Computed values

Measurements on CsMgCl3 (P63/mmc) find a density of 3.07 g/cm³ (hexagonal, CsNiCl3 type, single crystal, directly measured density).
Task: estimate the r2SCAN+rVV10 result for CsMgCl3 in P63/mmc.
Answer: ρ_calc 3.19 g/cm^3, energy above the lowest-energy combination of other phases -26 meV/atom and cohesive energy of the solid 3.66 eV atom⁻¹

Q: What does r2SCAN+rVV10 give for TlSnVO₄ in R3m, No. 160?
A: The ρ_calc is 5.19 g/cm^3, the energy above the lowest-energy combination of other phases is 125 meV/atom and the cohesive energy of the solid is 5.04 eV atom⁻¹.

Experimentally, MgSb2O6 (byströmite, P42/mnm) has a density of 5.99 g/cm³ (calculated from X-ray cell).
Q: What does r2SCAN meta-GGA give for magnesium antimonate (MgSb₂O₆) in P-31m, No. 162?
A: The ρ_calc is 5.75 g/cm^3, the energy above the lowest-energy combination of other phases is 72 meV/atom and the cohesive energy of the solid is 4.53 eV atom⁻¹.

Task: estimate the r2SCAN meta-GGA result for calcium monophosphide (CaP) in P-62m, No. 189.
Answer: ρ_calc 2.45 g/cm^3, energy above the lowest-energy combination of other phases -35 meV/atom and cohesive energy of the solid 4.02 eV atom⁻¹

Task: estimate the r2SCAN meta-GGA result for LiMgGa in P3m1, No. 156.
Answer: ρ_calc 3.19 g/cm^3, energy above the lowest-energy combination of other phases 64 meV/atom, cohesive energy of the solid 2.24 eV atom⁻¹ and density of states at the Fermi level 0.24 per eV per atom

Q: What does r2SCAN+rVV10 give for LuBiTe in P4/nmm, No. 129?
A: The ρ_calc is 9.99 g/cm^3, the energy above the lowest-energy combination of other phases is 49 meV/atom, the cohesive energy of the solid is 4.23 eV atom⁻¹ and the density of states at the Fermi level is 0.14 per eV per atom.

Measurements on LiTiO2 (Fm-3m) find a density of 3.8 g/cm³ (powder, cubic, disordered Li and Ti).
Task: estimate the r2SCAN+U result for LiTiO₂ in Fddd, No. 70.
Answer: ρ_calc 3.95 g/cm^3 and energy above the lowest-energy combination of other phases 7 meV/atom

Task: estimate the DFT (PBEsol) result for Ba₂GaSiC₆ in P-6m2, No. 187.
Answer: ρ_calc 4.55 g/cm^3 and density of states at the Fermi level 0.23 per eV per atom